Computed values

Formula  Space group  Method  Result
PbGeTe2  R3m  HSE06 with spin-orbit coupling  offset of the smallest direct gap above the band gap from the HSE06 hybrid functional with spin-orbit interaction 0.12 eV; valley splitting Δv of the valence band edge at the HSE06 level 0.000 meV; Rashba-like share of the spin pattern at the bottom of the conduction band (HSE06 hybrid functional) 97 %
TlBiC2O6  P21  HSE06 with spin-orbit coupling  offset of the smallest direct gap above the band gap from the HSE06 hybrid functional with spin-orbit interaction 0.06 eV
AuBiPbS3  R3m  HSE06 with spin-orbit coupling  offset of the smallest direct gap above the band gap from the HSE06 hybrid functional with spin-orbit interaction 0.77 eV; valley splitting Δv of the valence band edge at the HSE06 level 78 meV; Rashba-like share of the spin pattern at the bottom of the conduction band (HSE06 hybrid functional) 100 %
BiCa5LiS2F10  I4mm  HSE06 with spin-orbit coupling  offset of the smallest direct gap above the band gap from the HSE06 hybrid functional with spin-orbit interaction 0.00 eV